First-principles data

Calculations on LuNiC2 (Amm2) with DFT (PBE) yield a calculated band gap of 0.00 eV. Calculations on Ca<sub>2</sub>Zn<sub>3</sub>O<sub>5</sub> (R3m, No. 160) with DFT (PBEsol) yield a calculated band gap of 1.25 eV. Calculations on ordered Zr<sub>0.5</sub>Hf<sub>0.5</sub>O<sub>2</sub> (P2<sub>1</sub>/c, No. 14) (uniaxial strain ∥ [001]: -0.75%) with PBE0@PBE yield a calculated band gap of 6.45 eV. Calculations on ordered In<sub>0.5</sub>Al<sub>0.5</sub>Sb (P3m1, No. 156) (ordered, space group P3m1, 17% unlike pairs) with HSE06@PBE yield a calculated band gap of 0.94 eV.